First-principles data

## ZrN(100)-supported Re_4 cluster (bare support), lowest-energy structure found, unreacted with the surface
r2SCAN+rVV10 results
remark: this method missed its lab check; the program warned about an electronic state
energy to detach one atom as an isolated adatom: 2.90 eV

## TaC(100)-supported Al_6 cluster (bare support), lowest-energy structure found, unreacted with the surface
r2SCAN+rVV10 results
remark: this method missed its lab check; a larger cell may hold a lower, longer shape
energy to detach one atom as an isolated adatom: 0.47 eV

## 4-atom nickel cluster supported on the bare (101̄0) surface of wurtzite ZnO, lowest-energy structure found, unreacted with the surface
r2SCAN+rVV10 results
remark: this method missed its lab check; the intact adatom is only metastable; rests on an intact structure that is metastable against reacting with the surface; the program warned about an electronic state; the flat form isn't level
energy to detach one atom as an isolated adatom: 0.85 eV

## MgO(100)-supported Sb_6 cluster (bare support), lowest-energy structure found, unreacted with the surface
rev-vdW-DF2 results
remark: the same calculation in r2SCAN+rVV10 missed its lab check; the program warned about an electronic state
energy to detach one atom as an isolated adatom: 2.34 eV